Relaxed structures from a DFT study of Sn on Ga's site at the Ga core of the perfect 60° dislocation in GaAs (F-43m)

They can include metastable forms and reference structures, such as a clean host or a free molecule. Learned potentials proposed many of the starting structures, and made any amorphous part.

The defect in the dipole's cell (As288Ga287Sn, net moment 1 μB), relaxed in r2SCAN:
576
Lattice="18.9511 -19.7375 -0.8986 22.6495 19.7375 0.508 0 0 16.0337" pbc="T T T"
As 24.755 -0.444 -0.235
As 23.007 -3.715 0.012
Ga 18.336 -2.88 -0.001
Ga 25.309 -2.871 0.012
Ga 23.177 -6.176 0.141
As 16.101 -3.754 0.086
As 20.653 -16.857 0.209
Ga 23.033 -16.022 0.206
As 23.193 -13.556 0.236
As 25.609 -10.273 0.231
Ga 20.928 -9.453 0.222
As 20.871 -6.994 0.163
As 27.959 -6.917 0.206
Ga 16.269 -6.193 0.224
As 30.343 -3.43 0.176
Ga 16.143 -16.029 0.266
As 16.281 -13.577 0.327
Ga 25.557 -12.764 0.252
Ga 18.585 -12.737 0.266
As 18.624 -10.284 0.267
Ga 27.955 -9.437 0.27
Ga 30.301 -5.989 0.269
Ga 14.072 -9.476 0.387
As 14.013 -7.056 0.392
Ga 11.646 -3.019 0.418
As 11.14 -0.644 0.386
As 11.787 -10.281 0.514
Ga 32.898 -2.789 0.458
Ga 9.475 -6.368 0.624
As 33.683 -0.4 0.609
As 7.161 -7.045 0.729
As 9.472 -3.986 0.746
As 40.443 -0.436 0.659
Ga 36.036 0.44 0.665
As 36.485 2.871 0.83
Ga 5.173 -2.854 0.878
Ga 1.212 0.445 1.047
Ga 32.115 4.011 0.997
Ga 34.445 7.054 0.96
As 5.715 -0.438 1.073
Ga 8.14 0.331 1.068
Ga 30.144 0.901 1.134
As 8.826 2.744 1.139
As 32.126 6.393 1.061
As 29.843 3.276 1.215
Ga 29.811 10.286 1.17
Ga 11.36 3.45 1.266
As 11.316 6.002 1.251
Ga 13.652 6.921 1.328
Ga 27.548 7.096 1.266
As 13.658 9.443 1.275
As 27.515 9.513 1.273
Ga 16.003 10.265 1.348
As 16.065 12.754 1.349
Ga 25.331 13.594 1.344
Ga 25.447 3.741 1.411
As 18.405 6.15 1.411
As 25.308 6.188 1.363
Ga 20.711 6.981 1.409
As 20.669 9.442 1.379
Ga 22.973 10.281 1.357
As 23.028 12.738 1.382
Ga 18.425 13.552 1.394
As 25.505 16.045 1.421
As 14.446 -0.545 1.545
As 16.252 2.833 1.465
As 23.209 2.862 1.516
Ga 18.555 3.684 1.497
As 18.627 16.018 1.453
Ga 21.003 16.865 1.464
Ga 16.674 0.385 1.67
Ga 23.606 0.421 1.746
As 21.353 -0.442 1.758
As 28.213 -0.356 1.757
As 19.518 -3.718 2.026
Ga 21.792 -2.881 1.987
As 26.6 -3.654 2.061
Ga 14.933 -2.93 2.073
Ga 28.938 -2.744 2.091
Ga 19.548 -16.018 2.222
Ga 22.044 -12.731 2.241
As 22.094 -10.267 2.229
Ga 24.425 -9.452 2.225
As 17.42 -7.015 2.229
As 24.388 -6.977 2.161
Ga 19.698 -6.172 2.16
Ga 26.714 -6.132 2.185
As 17.212 -16.88 2.259
As 19.714 -13.561 2.263
Ga 15.18 -12.731 2.345
As 29.118 -10.318 2.293
Ga 17.483 -9.46 2.277
As 31.475 -6.889 2.304
As 15.198 -10.296 2.376
Ga 12.871 -6.264 2.414
Ga 33.854 -6.133 2.448
As 12.751 -3.852 2.401
Ga 10.639 -9.518 2.543
As 34.017 -3.647 2.496
As 10.614 -7.12 2.601
Ga 36.456 -2.871 2.563
Sn 32.352 0.67 2.609
As 37.008 -0.443 2.686
Ga 39.384 0.423 2.679
Ga 6.074 -6.204 2.759
Ga 8.463 -3.094 2.793
As 6.16 -3.773 2.857
Ga 35.474 3.781 2.852
As 35.534 6.207 2.941
As 2.281 -0.414 3.046
As 33.151 3.139 2.98
As 9.053 -0.727 3.094
Ga 4.658 0.439 3.076
As 5.21 2.866 3.107
Ga 7.658 3.621 3.138
Ga 30.984 7.125 3.1
As 7.762 6.113 3.162
Ga 10.141 6.89 3.234
As 30.963 9.526 3.153
As 12.669 2.704 3.309
Ga 28.726 3.942 3.259
As 28.699 6.346 3.263
Ga 12.487 10.317 3.257
Ga 26.388 10.318 3.293
As 26.423 12.751 3.334
Ga 13.148 0.234 3.427
As 26.577 2.927 3.444
Ga 14.989 3.634 3.426
As 14.879 6.121 3.356
As 21.88 6.16 3.421
Ga 17.208 6.962 3.401
Ga 24.159 7.006 3.372
As 17.181 9.44 3.362
As 24.111 9.457 3.355
Ga 19.51 10.26 3.383
As 19.573 12.727 3.396
Ga 21.902 13.563 3.396
Ga 24.437 16.891 3.441
As 19.765 2.857 3.527
Ga 22.039 3.704 3.503
As 22.102 16.022 3.458
As 17.894 -0.447 3.724
Ga 20.152 0.409 3.719
Ga 27.058 0.522 3.72
As 24.834 -0.421 3.785
As 23.017 -3.704 4.02
Ga 18.335 -2.881 4.008
Ga 25.321 -2.859 4.021
Ga 23.182 -6.168 4.149
As 16.1 -3.755 4.095
As 20.653 -16.856 4.219
Ga 23.033 -16.022 4.215
As 23.193 -13.556 4.245
As 25.608 -10.273 4.239
Ga 20.929 -9.45 4.231
As 20.876 -6.99 4.172
As 27.956 -6.92 4.213
Ga 16.268 -6.195 4.233
As 30.323 -3.434 4.183
Ga 16.129 -16.031 4.273
As 16.276 -13.579 4.335
Ga 25.557 -12.764 4.26
Ga 18.582 -12.738 4.274
As 18.625 -10.283 4.276
Ga 27.954 -9.439 4.278
Ga 30.296 -5.993 4.275
Ga 14.07 -9.48 4.396
As 14.012 -7.059 4.4
Ga 11.647 -3.018 4.427
As 11.141 -0.644 4.395
As 11.786 -10.289 4.522
Ga 32.852 -2.775 4.492
Ga 9.475 -6.368 4.633
As 7.162 -7.045 4.739
As 40.447 -0.439 4.672
As 33.492 -0.344 4.741
Ga 35.923 0.458 4.673
As 9.472 -3.986 4.755
As 36.46 2.874 4.845
Ga 5.173 -2.855 4.887
Ga 34.445 7.043 4.972
As 5.716 -0.439 5.082
Ga 8.141 0.331 5.077
Ga 1.214 0.446 5.056
As 8.826 2.744 5.147
Ga 32.12 3.985 5.051
As 32.128 6.371 5.078
As 29.89 3.133 5.21
Ga 29.812 10.286 5.182
Ga 11.36 3.45 5.274
As 11.316 6.002 5.259
Ga 13.652 6.921 5.336
Ga 27.55 7.101 5.282
As 13.657 9.443 5.283
As 27.516 9.515 5.286
Ga 25.436 3.747 5.445
As 18.406 6.15 5.42
As 25.309 6.193 5.378
Ga 20.712 6.98 5.42
As 20.67 9.442 5.389
Ga 16.003 10.266 5.356
Ga 22.974 10.28 5.367
As 23.029 12.737 5.391
As 16.066 12.754 5.357
Ga 18.426 13.551 5.403
Ga 25.332 13.591 5.357
As 25.506 16.043 5.431
As 16.254 2.833 5.474
As 23.204 2.861 5.528
Ga 18.556 3.684 5.506
As 18.626 16.016 5.461
Ga 21.002 16.862 5.471
As 14.446 -0.545 5.554
Ga 16.674 0.385 5.68
Ga 23.62 0.421 5.744
As 21.364 -0.441 5.762
As 28.268 -0.355 5.783
As 19.52 -3.716 6.034
Ga 21.796 -2.881 5.995
As 26.605 -3.653 6.07
Ga 14.933 -2.93 6.082
Ga 28.949 -2.767 6.127
Ga 30.249 0.914 6.08
Ga 19.54 -16.019 6.228
Ga 22.042 -12.731 6.249
As 22.094 -10.266 6.237
Ga 24.425 -9.451 6.233
As 17.421 -7.014 6.237
As 24.39 -6.975 6.169
Ga 19.699 -6.17 6.168
Ga 26.716 -6.133 6.194
As 17.201 -16.881 6.265
As 19.711 -13.561 6.27
As 29.119 -10.318 6.302
Ga 17.484 -9.459 6.285
As 31.474 -6.887 6.311
Ga 15.181 -12.729 6.356
As 15.199 -10.295 6.385
Ga 12.871 -6.266 6.423
As 12.751 -3.853 6.41
Ga 33.853 -6.131 6.455
As 34.015 -3.644 6.502
Ga 10.639 -9.522 6.551
As 10.614 -7.123 6.609
Ga 36.452 -2.866 6.566
As 36.966 -0.432 6.673
Ga 39.357 0.423 6.673
Ga 6.074 -6.206 6.768
Ga 8.463 -3.095 6.802
Ga 32.55 0.731 6.792
As 6.16 -3.775 6.865
Ga 35.461 3.791 6.876
As 33.171 3.082 7.002
As 35.539 6.212 6.955
As 9.052 -0.728 7.103
As 2.283 -0.413 7.053
Ga 4.66 0.44 7.084
As 5.211 2.867 7.115
Ga 7.659 3.622 7.146
Ga 30.992 7.12 7.112
Ga 28.756 3.921 7.235
As 7.762 6.114 7.17
Ga 10.141 6.89 7.242
As 30.964 9.52 7.163
As 12.669 2.704 7.317
As 28.711 6.325 7.262
Ga 12.487 10.318 7.265
Ga 26.392 10.309 7.309
As 26.425 12.745 7.346
Ga 13.146 0.233 7.435
Ga 14.988 3.634 7.434
As 14.878 6.121 7.364
As 21.882 6.158 7.431
Ga 17.206 6.962 7.409
Ga 24.16 7.007 7.386
As 17.18 9.439 7.369
As 24.112 9.457 7.366
Ga 19.508 10.26 7.391
As 19.573 12.726 7.404
Ga 21.902 13.563 7.403
Ga 24.436 16.894 7.447
As 19.766 2.856 7.538
As 26.596 2.917 7.452
Ga 22.04 3.702 7.518
As 22.102 16.021 7.465
As 17.901 -0.446 7.731
Ga 20.162 0.409 7.727
Ga 27.043 0.499 7.743
As 24.823 -0.432 7.794
As 23.017 -3.707 8.03
Ga 18.337 -2.88 8.016
Ga 25.323 -2.868 8.033
As 16.101 -3.755 8.104
As 20.65 -16.856 8.224
Ga 23.031 -16.022 8.222
As 25.608 -10.273 8.247
Ga 20.929 -9.451 8.24
As 20.875 -6.991 8.18
As 27.958 -6.919 8.222
Ga 16.268 -6.195 8.241
Ga 23.182 -6.17 8.158
As 30.338 -3.435 8.201
Ga 16.125 -16.034 8.284
As 16.276 -13.581 8.345
As 23.192 -13.555 8.252
Ga 25.557 -12.764 8.268
Ga 18.581 -12.739 8.283
As 18.624 -10.284 8.284
Ga 27.954 -9.438 8.287
Ga 30.3 -5.992 8.286
Ga 14.069 -9.481 8.405
As 14.012 -7.059 8.409
Ga 11.646 -3.021 8.435
As 11.14 -0.646 8.403
As 11.784 -10.29 8.532
Ga 32.877 -2.745 8.499
Ga 9.474 -6.371 8.641
As 7.161 -7.051 8.748
As 40.436 -0.436 8.666
As 33.519 -0.325 8.727
Ga 35.924 0.445 8.696
As 9.471 -3.989 8.763
Ga 5.173 -2.853 8.893
As 36.462 2.868 8.857
Ga 32.133 3.965 9.045
Ga 34.441 7.042 8.983
As 5.718 -0.438 9.089
Ga 8.142 0.332 9.085
Ga 1.208 0.446 9.058
As 32.129 6.355 9.089
As 8.827 2.745 9.155
As 29.895 3.118 9.219
Ga 29.812 10.279 9.192
Ga 11.36 3.45 9.283
As 11.316 6.002 9.267
Ga 13.652 6.921 9.344
Ga 27.567 7.063 9.296
As 13.657 9.443 9.291
As 27.523 9.488 9.295
As 18.404 6.149 9.427
As 25.314 6.186 9.387
Ga 20.709 6.98 9.427
As 20.668 9.442 9.396
Ga 16.002 10.265 9.363
Ga 22.971 10.281 9.375
As 23.028 12.738 9.398
As 16.066 12.754 9.363
Ga 18.425 13.554 9.408
Ga 25.329 13.597 9.361
As 25.505 16.047 9.436
As 16.251 2.833 9.482
As 23.217 2.859 9.537
Ga 18.553 3.683 9.514
Ga 25.455 3.74 9.458
As 18.624 16.02 9.464
Ga 21 16.864 9.477
As 14.444 -0.546 9.56
Ga 16.671 0.384 9.684
As 21.369 -0.439 9.772
As 28.277 -0.358 9.799
Ga 23.629 0.42 9.762
As 19.521 -3.716 10.042
Ga 21.796 -2.88 10.004
As 26.605 -3.656 10.081
Ga 14.932 -2.931 10.089
Ga 28.95 -2.769 10.136
Ga 30.277 0.892 10.082
Ga 19.543 -16.019 10.237
As 22.095 -10.266 10.246
Ga 24.425 -9.451 10.241
As 17.421 -7.014 10.245
As 24.39 -6.976 10.178
Ga 19.699 -6.17 10.176
Ga 26.716 -6.135 10.203
As 17.207 -16.881 10.273
As 19.713 -13.561 10.279
Ga 22.043 -12.731 10.257
As 29.119 -10.318 10.31
Ga 17.484 -9.459 10.294
As 31.476 -6.889 10.321
Ga 15.18 -12.729 10.364
As 15.199 -10.296 10.394
Ga 12.87 -6.267 10.431
As 12.75 -3.854 10.418
Ga 33.855 -6.132 10.46
As 34.022 -3.648 10.504
Ga 10.637 -9.524 10.56
As 10.613 -7.126 10.618
Ga 36.458 -2.867 10.576
As 36.996 -0.438 10.679
Ga 39.374 0.423 10.682
Ga 6.073 -6.203 10.773
Ga 8.462 -3.094 10.809
Ga 32.582 0.724 10.77
As 6.159 -3.772 10.873
Ga 35.457 3.788 10.883
As 33.169 3.079 11.016
As 35.539 6.21 10.965
As 9.052 -0.727 11.111
As 2.283 -0.412 11.054
Ga 4.659 0.44 11.089
As 5.21 2.867 11.122
Ga 30.992 7.108 11.122
Ga 7.658 3.622 11.153
As 7.762 6.114 11.178
As 30.963 9.511 11.172
As 12.668 2.704 11.325
Ga 28.791 3.86 11.292
As 28.724 6.282 11.283
Ga 10.141 6.89 11.251
Ga 12.488 10.317 11.274
Ga 26.386 10.319 11.3
As 26.422 12.752 11.347
Ga 13.147 0.233 11.443
Ga 14.988 3.634 11.442
As 14.878 6.121 11.373
As 21.879 6.159 11.436
Ga 17.206 6.961 11.416
Ga 24.157 7.005 11.391
As 17.18 9.438 11.376
As 24.11 9.456 11.371
Ga 19.508 10.26 11.398
As 19.573 12.727 11.41
Ga 21.902 13.564 11.41
As 19.765 2.857 11.542
As 26.604 2.908 11.47
Ga 22.039 3.703 11.521
As 22.103 16.022 11.47
Ga 24.437 16.894 11.455
As 17.892 -0.448 11.735
Ga 20.149 0.409 11.727
As 24.839 -0.429 11.81
Ga 27.071 0.494 11.773
As 23.016 -3.707 12.038
Ga 18.334 -2.882 12.023
Ga 25.322 -2.867 12.043
As 16.099 -3.756 12.111
As 20.655 -16.856 12.232
Ga 23.034 -16.022 12.23
Ga 20.929 -9.451 12.248
As 20.875 -6.991 12.188
As 27.957 -6.92 12.232
Ga 16.266 -6.196 12.249
Ga 23.181 -6.17 12.167
As 30.336 -3.439 12.211
Ga 16.13 -16.033 12.292
As 23.193 -13.556 12.261
Ga 25.557 -12.764 12.277
Ga 18.583 -12.738 12.291
As 18.625 -10.284 12.292
As 25.609 -10.274 12.256
Ga 27.954 -9.439 12.296
Ga 30.299 -5.993 12.294
As 16.279 -13.58 12.352
Ga 14.066 -9.484 12.413
As 14.011 -7.061 12.417
Ga 11.646 -3.019 12.443
As 11.14 -0.644 12.411
As 11.782 -10.295 12.541
Ga 32.877 -2.761 12.498
Ga 9.474 -6.368 12.648
As 40.457 -0.439 12.67
As 33.549 -0.348 12.693
Ga 35.954 0.442 12.695
As 7.16 -7.044 12.753
As 9.472 -3.986 12.771
Ga 5.172 -2.853 12.902
As 36.467 2.869 12.863
Ga 34.435 7.035 12.991
As 5.713 -0.437 13.097
Ga 8.139 0.331 13.093
Ga 1.22 0.446 13.064
Ga 32.112 3.946 13.058
As 32.124 6.34 13.1
As 8.825 2.744 13.164
Ga 29.81 10.287 13.192
As 29.913 3.025 13.296
Ga 11.359 3.45 13.291
As 11.316 6.002 13.276
Ga 27.546 7.1 13.27
As 13.657 9.443 13.3
As 27.514 9.515 13.286
As 18.405 6.15 13.436
As 25.31 6.184 13.388
Ga 13.651 6.921 13.353
Ga 20.71 6.981 13.435
As 20.668 9.443 13.404
Ga 16.004 10.262 13.37
Ga 22.972 10.282 13.381
As 16.068 12.748 13.367
As 23.027 12.739 13.406
Ga 18.427 13.55 13.416
Ga 25.33 13.594 13.369
As 25.504 16.045 13.445
As 16.252 2.834 13.49
As 23.208 2.862 13.54
Ga 18.554 3.684 13.521
Ga 25.45 3.734 13.468
As 18.633 16.014 13.469
Ga 21.007 16.863 13.484
As 14.446 -0.545 13.57
Ga 16.674 0.385 13.694
Ga 23.597 0.42 13.749
As 21.346 -0.444 13.769
As 28.293 -0.354 13.831
As 19.517 -3.719 14.05
Ga 21.791 -2.883 14.01
As 26.601 -3.659 14.09
Ga 14.933 -2.93 14.098
Ga 28.943 -2.76 14.138
Ga 19.549 -16.018 14.245
Ga 24.424 -9.453 14.25
As 24.388 -6.978 14.187
Ga 19.698 -6.172 14.184
Ga 26.713 -6.136 14.212
As 17.215 -16.88 14.279
As 19.715 -13.561 14.287
Ga 22.044 -12.731 14.266
As 22.094 -10.267 14.254
As 29.119 -10.318 14.319
Ga 17.484 -9.459 14.301
As 17.42 -7.014 14.253
As 31.476 -6.889 14.329
Ga 15.184 -12.728 14.371
As 15.2 -10.295 14.401
Ga 12.871 -6.264 14.439
As 12.751 -3.852 14.426
Ga 33.858 -6.143 14.465
As 34.034 -3.664 14.497
Ga 30.264 0.855 14.461
Ga 10.638 -9.517 14.566
As 10.614 -7.12 14.625
Ga 36.47 -2.872 14.58
As 37.033 -0.445 14.672
Ga 39.398 0.422 14.681
Ga 32.687 0.7 14.738
Ga 6.073 -6.204 14.782
Ga 8.462 -3.094 14.818
As 6.159 -3.773 14.881
Ga 35.467 3.791 14.889
As 33.179 3.077 15.024
As 35.542 6.212 14.972
As 9.051 -0.727 15.12
As 2.28 -0.412 15.069
Ga 4.658 0.439 15.101
As 5.21 2.867 15.132
Ga 30.979 7.13 15.113
Ga 7.658 3.622 15.163
Ga 28.747 3.974 15.221
As 7.762 6.113 15.187
As 30.962 9.53 15.174
As 12.669 2.704 15.334
As 28.688 6.368 15.263
Ga 10.141 6.89 15.259
Ga 12.487 10.317 15.283
Ga 26.389 10.313 15.313
As 14.879 6.121 15.381
As 21.882 6.159 15.444
Ga 17.207 6.963 15.426
Ga 24.16 7.008 15.394
As 17.18 9.44 15.386
As 24.111 9.458 15.378
Ga 19.509 10.261 15.408
As 19.573 12.727 15.421
As 26.423 12.748 15.357
Ga 21.901 13.564 15.42
Ga 13.147 0.234 15.452
As 26.609 2.898 15.465
Ga 14.989 3.635 15.451
Ga 22.037 3.702 15.528
As 22.101 16.023 15.483
Ga 24.436 16.894 15.465
As 19.764 2.857 15.551
As 17.897 -0.446 15.747
Ga 20.156 0.41 15.74
Ga 26.975 0.443 15.74
